Calculated properties

| compound | space group | system | method | remark | result |
|---|---|---|---|---|---|
| TaPt2 | Fd-3m, No. 227 | - | OFR2 | - | electronic DOS in a window of about ±0.2 eV centered on the Fermi energy 0.991 states/eV per atom |
| PdAu6Al | I4/mmm, No. 139 | - | DFT (PBEsol) | - | electronic DOS in a window of about ±0.2 eV centered on the Fermi energy 0.299 states/eV per atom; VRH shear modulus G 34.67 GPa; modulus of elasticity (Hill average) 97.47 GPa; elastic stiffness c11 204.0 GPa; elastic stiffness c12 168.6 GPa; elastic stiffness c13 152.5 GPa |
| BaPd2Sb2 | I4/mmm, No. 139 | +3.6% strain applied along the [100] axis | DFT (PBEsol) | - | electronic DOS in a window of about ±0.2 eV centered on the Fermi energy 0.414 states/eV per atom; strain energy per atom 9.438 meV atom⁻¹; uniaxial stress (+ tensile, − compressive) 3.479 GPa |
| Eu2Pd2Al | Fdd2 | - | DFT (PBEsol) | - | electronic DOS in a window of about ±0.2 eV centered on the Fermi energy 1.903 states/eV per atom; degree of spin polarisation around EF 72.33 %; largest atomic spin magnetic moment 6.535 μB |
| La2PtP2 | P6_3/mmc, No. 194 | with the lattice vectors of La2PtAs2 | r2SCAN meta-GGA | - | electronic DOS in a window of about ±0.2 eV centered on the Fermi energy 0.147 states/eV per atom |
| SrMg2Cd6 | Immm, No. 71 | - | HSE06 hybrid DFT | doubtful | electronic DOS in a window of about ±0.2 eV centered on the Fermi energy 0.265 states/eV per atom |
| Ag2CuAlSe4 | I-4, No. 82 | - | TM | - | electronic DOS in a window of about ±0.2 eV centered on the Fermi energy 0.780 states/eV per atom |
| Au7Ni2 | P-31m, No. 162 | -1% strain applied along the [1-100] axis | HSE06 hybrid DFT | - | electronic DOS in a window of about ±0.2 eV centered on the Fermi energy 0.387 states/eV per atom; strain energy per atom 0.613 meV atom⁻¹; uniaxial stress (+ tensile, − compressive) -1.129 GPa |